Within PBEsol on HSE06 geometries, the manganese–scandium complex (MnGa–ScGa) in wurtzite gallium(III) nitride (charge +1, spin 3/2, about Cs symmetry, nucleus: Mn with 4 N at 1.85 to 1.96 Å, part of the defect and with the most spin) (remark: transition-metal guests' couplings missed their lab check; the orbital term is left out, and may be large) is found to have an A_iso(⁵⁵Mn) of -85.5 MHz and an axial hyperfine constant b(⁵⁵Mn) (A∥ = A_iso + 2b) of 26.4 MHz. A Hf atom (bonded to 6 O at 1.92 to 2.24 Å; 2.4 Å from the defect's centre; 2.3 Å into the amorphous HfO2 from the SiO2/HfO2 interface nearest the channel's upper face) at an O vacancy (charge +2; 1.1 Å into the amorphous HfO2 from the SiO2/HfO2 interface nearest the channel's upper face) in a stack of HfO2/SiO2 on Si(001) was studied in PBEsol ΔSCF on HSE06 geometries (remark: atoms' shifts narrowly missed their lab check; one small model of the interface; includes a wider rearrangement of the stack; without the defect, a final state kept from drawing electrons into an empty level; a final state kept from drawing electrons into an empty level; the frozen core made Hf's shifts 21% too large in test molecules), where its ΔBE (Hf 4f, same atom, with defect minus without) equals 0.40 eV, its initial-state term of ΔE_B(Hf 4f) relative to the same atom in the defect-free model equals 0.38 eV and its final-state (screening) contribution to the Hf 4f binding energy shift relative to the same atom in the defect-free structure equals 0.02 eV. Within ωB97M-V/SMD//B3LYP-D4, the fourth intermediate in the aqueous cleavage of the Si-N bond of Si(NH2)F2-NHSiH3 (a cluster model of silicon nitride) by HF with H3PO4 (3 further explicit waters, etchant at 1 mol/L, its parts already together, associative path; at this point: adduct) is found to have a Si-N Wiberg bond order (bond to the leaving group) of 0.59, an IAO partial charge of the central Si of 2.01 e and a partial charge on the leaving nitrogen from intrinsic atomic orbital analysis of -0.98 e. Within r²SCAN-D4/SMD//B3LYP-D4, the aqueous cleavage of the Si-As bond of SiF3-AsH2 (a cluster model of arsenic-doped silicon) by HF (3 extra explicit H2O, [etchant] = 1 M, associative alternative to the lowest pathway found) (remark: this method missed its lab check; a structure keeps a stray imaginary mode) is found to have an activation free energy at 25 °C (largest rise from the reactants or any earlier minimum) of 35.8 kJ/mol. Within RPBE on rescaled r²SCAN geometries, a free-standing 1.01 nm diameter [100] nanowire of TaC (Fm-3m) (32 atoms per repeat, as Ta16C16, 300 K, current along the wire) (remark: not checked against measurements) is found to have a Sharvin conductance of 10.0 G₀, a ballistic conductance per unit cross-sectional area of 0.957 ×10¹⁵ S/m², a ballistic conductance per area normalized to the bulk value of 1.03 and a conductivity relative to bulk at the same constant relaxation time of 0.701. Within HISS, an N vacancy plus F close to the interface between Al2O3 and the (0001) face of Al0.25Ga0.75N (distance from interface 1 1.5 Å, within Al0.25Ga0.75N, (0001) Ga-face in contact with Al2O3) (remark: one site in one model; not checked against measurements) is found to have an energy required to remove the F atom to a free neutral atom at fixed defect charge 0 of 5.59 eV and an energy gain on capture of a neutral F atom from vacuum (Fermi level at the Al0.25Ga0.75N conduction-band minimum, positive if exothermic) of 4.87 eV. the Al(Me-amd)I2 adsorbate on Al-terminated Ni2Al3(10-11) (Me-amd: N,N'-dimethylacetamidinate) was studied in optB88-vdW//rev-vdW-DF2 (remark: the same calculation in rev-vdW-DF2 missed its lab check; an adsorbate has partly split; some starts fell apart, so it may be short-lived), where its surface binding energy of the adsorbate, E_b (negative if bound) equals -2.88 eV and its formation energy referenced to solid Al and gas-phase CH4, NH3, HI and H2 equals -2.01 eV. an O vacancy near the a-Al2O3/ZnO(11-20) interface (2.3 Å into the ZnO from interface 1, total charge 0, reaction: the O vacancy + H2 → 2 H on its cations) was studied in RPBE (remark: one path at one site in one model; not checked against measurements), where its energy of reaction (final minus initial state) equals -0.85 eV. The reaction O-H* + ZrCp(NMe2)3 → O-Zr(C5H5)(NMe2)2* + HNMe2 (first ligand exchange) on bixbyite In2O3(111) with a bridging hydroxyl coverage of 3.4 OH/nm² (surface cell area 1.78 nm²) was studied in HSE06-D3(BJ)//r²SCAN+rVV10 (remark: not checked against measurements), where its adsorption energy before reaction, E(adsorbed) − E(separated) equals -1.76 eV, its net reaction energy including product desorption, from separated reactants to separated products equals -1.01 eV, its reaction energy at the most stable site found, from separated reactants to separated products equals -2.12 eV, its reaction energy ΔE, separated reactants → adsorbed products (before desorption) equals -1.88 eV and its E_des of the gaseous product equals 0.87 eV. Within HSE06, the hafnium–vacancy complex (HfLa–VLa) in A-lanthanum(III) oxide (charge -3, spin 1/2, about C1 symmetry, nucleus: La with 7 O at 2.32 to 2.90 Å, 3.75 Å from the atom with the most spin) (remark: not fully relaxed; probably depends on the cell's size; the isotropic part lacks core polarization) is found to have a ¹³⁹La Fermi contact hyperfine coupling of 35.0 MHz and an anisotropic ¹³⁹La hyperfine coupling constant b (A∥ = a + 2b) of 4.93 MHz. Within ωB97M-V/SMD//B3LYP-D4, the first transition state in the aqueous cleavage of the Si-O bond of Si(CH2CH2CF3)(OH)2-OSiH3 (a cluster model of a low-k film or a silane's monolayer) by acid hydrolysis with H3O⁺ (3 further explicit waters, etchant at 1 mol/L, associative path; at this point: Si-O forms and 2 H transfers) is found to have a Si-O Wiberg bond order (bond to the leaving group) of 0.46, an IAO partial charge of the central Si of 1.79 e, a partial charge on the leaving oxygen from intrinsic atomic orbital analysis of -0.87 e and a forming-bond Si–O Wiberg index of 0.35. Ni(CO)3 adsorbed on Si-terminated NiSi2(111) with 15.6 × 10¹⁴ atoms/cm² of predeposited Si (1.15 nm² surface supercell) was studied in optB88-vdW//rev-vdW-DF2 (remark: the same calculation in rev-vdW-DF2 missed its lab check on clean surfaces; it binds differently on the clean surface), where its adsorption energy penalty vs. the clean surface (positive = weaker binding) equals 0.11 eV. a polar o-phase (Pca21) ZrO2(001) capacitor with VO2-terminated SrVO3(001) top and bottom electrodes shorted together (film of 8 cation planes, cubic perovskite SrVO3 strained to match the film, sharp interfaces with a single domain, polarization referenced to cubic fluorite) was studied in r²SCAN+rVV10 (remark: the same calculation in HSE06 missed its lab check; the electrode is strained by up to 6.3%; an electrode reconstructed; sensitive to spin), where its hole injection barrier at the electrode to which the polarization points equals 1.81 eV. Within r²SCAN, an O atom (bonded to 1 In and 2 Ga; 3.02 Å from the defect) at interstitial H (charge -1; as a hydroxyl; nearest metals Ga at 2.4 Å, Zn at 2.6 Å, In at 3.0 Å, Ga at 3.1 Å and Ga at 3.5 Å) in amorphous phase of In-Ga-Zn-O with 1:2:1 cation stoichiometry (remark: not checked against measurements; a learned potential made the glass; it may ionize in a larger cell; metals trap two of the electrons, and in HSE06 such forms are almost never as stable as charge +1; without the cell's charged background, about 0.2 eV higher per unit of positive charge; with the core hole its sign may differ) is found to have an O 1s binding energy shift in the initial-state approximation, relative to the O mean in the pristine film of -0.42 eV and an initial-state ΔBE(O 1s) vs. the same atom without the defect of -0.11 eV. A neutral Bi atom on Ge's site in H-covered Ge(110) (1.36 nm² cell) was studied in rev-vdW-DF2//r²SCAN+rVV10 (remark: r2SCAN+rVV10 missed its lab check), where its E(top layer) − E(layer 6) equals -0.22 eV, its segregation energy from the sixth atomic layer to the second atomic layer, negative if favourable equals -0.11 eV, its segregation energy from the sixth atomic layer to the third atomic layer, negative if favourable equals -0.01 eV, its ΔE_seg (L6 → L4), <0 favourable equals -0.02 eV and its segregation energy from the sixth atomic layer to the top atomic layer, with that site's H released to the gas as ½ H2 (negative if favourable) equals -1.59 eV. A Zn atom (bonded to 4 O; 3.56 Å from the defect) at an O vacancy holding two H (charge 0; as two H on metals; the missing O was bonded to 1 Ga and 3 Zn; nearest metals Ga at 1.6 Å, Zn at 2.1 Å, Zn at 2.2 Å, Zn at 3.0 Å and Zn at 3.5 Å) in amorphous ternary oxide containing gallium and zinc in a mole ratio of 1 to 5 was studied in r²SCAN (remark: such values missed their lab check; a learned potential made the glass; includes a lasting rearrangement of the glass), where its ⁶⁷Zn quadrupolar coupling constant C_Q equals 17.1 MHz and its quadrupole asymmetry parameter η equals 0.52. an intermediate in the gas-phase exchange of ligands between NiCl2 and Ga(CH3)3 to give Ni(CH3)Cl and Ga(CH3)2Cl (spin triplet, original bonds retained alongside the new ones) was studied in ωB97X-D3(BJ), where its S_rel (298 K, 1 bar, separated reactants as zero) equals -149.0 J/(mol K), its internuclear distance R(Ni–Ga) of the additional bond between the two reactant fragments equals 2.61 angstrom, its Mayer bond order (MBO) of the additional Ni–Ga bond linking the reactants equals 0.15, its sum of Hirshfeld charges on the atoms of the first reactant equals -0.11 e and its fragment spin population of reactant 1 equals 1.87. Within PBEsol ΔSCF on r²SCAN geometries, B on Si's site next to Sb on Si's site in zinc-blende SiGe (F-43m) (an ordered alloy, charge 0, atom: Sb with 4 Ge at 2.61 to 2.64 Å, part of the defect) (remark: such values missed their lab check, which had only other elements; one k-point can split like atoms by about 0.3 eV) is found to have a Sb 3d BE shift referenced to the antimony-on-silicon defect with charge +1 of -0.30 eV. Within r²SCAN, an O atom (bonded to 3 Ga; 3.04 Å from the defect) at an O vacancy holding two H (charge +2; as one H on metal and a hydroxyl; the missing O was bonded to 2 Ga and 1 Zn; nearest metals Ga at 1.7 Å, Zn at 2.0 Å, Ga at 2.5 Å, Zn at 2.9 Å and Ga at 3.1 Å) in amorphous ternary oxide containing gallium and zinc in a mole ratio of 2 to 1 (remark: such values missed their lab check; a learned potential made the glass; includes a lasting rearrangement of the glass) is found to have a C_Q(¹⁷O) of 5.75 MHz and a quadrupole asymmetry parameter η of 0.38. Within r²SCAN+rVV10, the reaction H(g) + F* → HF(g) (abstraction by a radical) at a surface C atom on otherwise H-saturated diamond(001)-2×1 slab (C-H at a neighbouring site, 1.01 nm² periodic surface cell) is found to have a R(H-F) in the transition-state geometry, new bond of 1.27 angstrom, a TS bond length of the C–F bond that is cleaved of 1.72 angstrom and a lower bound on the magnitude of the imaginary frequency at the transition state of 1190 1/cm. the gas-phase ligand exchange TaHF4 + AlH3 → TaH2F3 + AlH2F was studied in CCSD(T)//ωB97X-D3(BJ) (remark: not checked against measurements), where its ΔH of reaction at 298 K equals -3.3 kJ/mol. A Si atom (bonded to 2 H and 2 N, and to 2 Ni of the surface) of intact adsorbed SiH2(NEt2)2 on bare Pnma-NiSi(010) (shortest cell edge along b) (adsorbed at a surface density of 0.44 × 10¹⁴ per cm²) was studied in r²SCAN ΔSCF on r²SCAN+rVV10 geometries (remark: its lab check passed, but had no case like this; the thin slab distorts; the surface is metastable, as it has a lower form), where its Si 2p3/2 BE (vs. E_F, one-point calibration to experiment) equals 101.07 eV, its Si 2p3/2 chemical shift referenced to the substrate's own Si 2p3/2 line equals 1.50 eV, its initial-state contribution to the Si 2p3/2 core-level shift relative to the substrate peak equals 0.76 eV and its final-state term of ΔE_B(Si 2p3/2) relative to the substrate peak equals 0.74 eV. The fluorine–hydrogen complex (F_O–H_i) in zircon-type hafnium orthosilicate (charge -1, spin 1/2, about C1 symmetry, nucleus: O with 1 Si at 1.67 Å and 2 Hf at 2.09 to 2.14 Å, 4.73 Å from the atom with the most spin) was studied in DD-PBE0 on HSE06 geometries (remark: this charge is never the stable one), where its ¹⁷O isotropic hyperfine coupling constant equals -8.41 MHz, its ¹⁷O dipolar hyperfine coupling T (A∥ = a_iso + 2T) equals -0.94 MHz, its ¹⁷O quadrupole coupling constant equals 2.59 MHz and its net spin within the atom's Voronoi cell equals 0.005 electrons. Within PBEsol on HSE06 geometries, an N dangling bond (backed by two Si and one Ga) (charge 0; spin moment 1 μB; 1.3 Å into the amorphous Si3N4 from the interface at the Ga face (0001) of GaN; nearest its centre are N at 0.0 Å, Si at 1.7 Å and Si at 1.8 Å) in a stack of Si3N4 on polar-face GaN (remark: atoms' shifts narrowly missed their lab check; one small model of the interface; the carrier is trapped on other atoms nearby) is found to have an initial-state contribution to the defect-induced N 1s binding-energy shift of an atom 3.2 Å from the defect's center of -0.04 eV, an initial-state contribution to the defect-induced Ga 2p binding-energy shift of an atom 3.2 Å from the defect's center of -0.14 eV, an initial-state contribution to the defect-induced Si 2p binding-energy shift of an atom 3.6 Å from the defect's center of -0.32 eV and an initial-state contribution to the defect-induced N 1s binding-energy shift of an atom 3.6 Å from the defect's center of -0.16 eV.